At the r²SCANh level, huebnerite manganese tungstate shows a c33 of 280 GPa, a c44 of 65.8 GPa and a c66 of 34.2 GPa.